{"compound": "gaseous GeCl3(PMe3)", "system": "name: trichloro(trimethylphosphine)germanium", "method": "ωB97M-V//ωB97X-D3(BJ)", "remark": "not checked against measurements", "AEA (anion consists of loosely bound fragments) [eV]": 3.30}
{"compound": "gaseous OEt", "system": "name: ethoxyl radical", "method": "PBE0-D3(BJ)//ωB97X-D3(BJ)", "remark": "this method's mean absolute error is over its lab check's limit; a structure keeps a stray imaginary mode", "EA_ad [eV]": 1.46}
{"compound": "gaseous SnH2(SiMe3)", "system": "name: dihydrido(trimethylsilyl)tin", "method": "ωB97M-V//ωB97X-D3(BJ)", "remark": "not checked against measurements", "EA_ad [eV]": 1.85}
{"compound": "gaseous GaMe2(OH)", "system": "name: hydroxodimethylgallium", "method": "B2GP-PLYP-D3(BJ)//ωB97X-D3(BJ)", "remark": "not checked against measurements; the ion is at best metastable", "EA_ad [eV]": -0.11, "anion vertical detachment energy [eV]": 0.74}
{"compound": "gaseous Ni(CO)3(NMe3)", "system": "name: tricarbonyl(trimethylamine)nickel", "method": "ωB97M-V//ωB97X-D3(BJ)", "remark": "not checked against measurements", "AEA (anion consists of loosely bound fragments) [eV]": 0.38, "anion vertical detachment energy (anion consists of loosely bound fragments) [eV]": 1.15}
{"compound": "gaseous AlH3(thf)", "system": "name: trihydrido(tetrahydrofuran)aluminium", "method": "r2SCAN-D4//ωB97X-D3(BJ)", "remark": "not checked against measurements; the ion is at best metastable; a dipole-bound anion wouldn't show in this basis", "AEA (anion consists of loosely bound fragments) [eV]": -0.27}
{"compound": "gaseous MoO2Cl(NH2)", "system": "name: amidochlorodioxomolybdenum", "method": "ωB97M-V//ωB97X-D3(BJ)", "remark": "not checked against measurements; a structure keeps a stray imaginary mode", "EA_ad [eV]": 1.98, "anion vertical detachment energy [eV]": 2.91}
{"compound": "gaseous TeOCl", "system": "name: chlorooxotellurium", "method": "r2SCAN-D4//ωB97X-D3(BJ)", "remark": "this method's mean absolute error is over its lab check's limit; a ground state's spin is unsure", "EA_ad [eV]": 2.05}
{"compound": "gaseous TiCpMe", "system": "name: (cyclopentadienyl)(methyl)titanium", "method": "CCSD(T)//ωB97X-D3(BJ)", "remark": "not checked against measurements; a ground state's spin is unsure; more diffuse functions might bind the anion more", "EA_ad [eV]": 0.25, "anion vertical detachment energy [eV]": 0.24}
{"compound": "gaseous SO2F", "system": "name: fluorodioxosulfur", "method": "ωB97M-V//ωB97X-D3(BJ)", "EA_ad [eV]": 3.89}
{"compound": "gaseous Ru(iPrCp)", "system": "name: (isopropylcyclopentadienyl)ruthenium", "method": "r2SCAN-D4//ωB97X-D3(BJ)", "remark": "not checked against measurements; a ground state's spin is unsure", "EA_ad [eV]": 0.68, "anion vertical detachment energy [eV]": 0.65}
{"compound": "gaseous BCl(OH2)", "system": "name: aquachloroboron", "method": "r2SCAN-D4//ωB97X-D3(BJ)", "remark": "not checked against measurements; the ion is at best metastable", "EA_ad [eV]": 0.66, "anion vertical detachment energy [eV]": 0.92}
{"compound": "gaseous HfEt", "system": "name: ethylhafnium", "method": "CCSD(T)//ωB97X-D3(BJ)", "remark": "not checked against measurements; more diffuse functions might bind the anion more; the ion is at best metastable", "EA_ad [eV]": 0.11, "anion vertical detachment energy [eV]": 0.13}
{"compound": "gaseous AlH2(NEtMe)", "system": "name: (ethylmethylamido)dihydridoaluminium", "method": "B2GP-PLYP-D3(BJ)//ωB97X-D3(BJ)", "remark": "not checked against measurements; the ion is at best metastable", "EA_ad [eV]": -0.13, "anion vertical detachment energy [eV]": 0.53}
{"compound": "gaseous Si(NH2)", "system": "name: amidosilicon", "method": "CCSD(T)//ωB97X-D3(BJ)", "remark": "not checked against measurements; a ground state's spin is unsure; the ion is at best metastable", "EA_ad [eV]": 0.03, "anion vertical detachment energy [eV]": 0.30}
{"compound": "gaseous BMe(NCO)", "system": "name: (isocyanato)(methyl)boron", "method": "ωB97M-V//ωB97X-D3(BJ)", "remark": "not checked against measurements", "EA_ad [eV]": 0.61}